Calculated properties

S at the Σ7 (0001) twist grain boundary in hcp Ru, one solute atom per 1.33 nm² / RPBE (remark: the same calculation in r2SCAN missed its lab check) / segregation energy at the most stable site, relative to a substitutional site in bulk Ru (negative = favorable segregation): -1.36 eV
Ge at the Ru(0001)/TiN(111) coincidence interface with N-terminated TiN, solute at the most open of the Ru sites, 1.01 nm² of interface per solute, matching 16:13 surface unit cells, rotated 13.9°, TiN at 0.3% and 0.3% strain / r2SCAN (remark: not checked against measurements; an idealized interface, with no sites tried inside the TiN) / segregation energy relative to a substitutional site in bulk Ru (negative = favorable segregation): -0.15 eV